First-principles data

2D α-In₂Se₃-like AlInSe₂Te with the bottom-to-top atomic sequence Se-Al-Te-In-Se, polar form = fourfold metal below, reversed form = fourfold metal above, evaluated at the polar form's lattice | LDA (remark: not checked against measurements; the polar form is unstable) | electrostatic potential offset of the upper vacuum from the lower vacuum: 1.201 V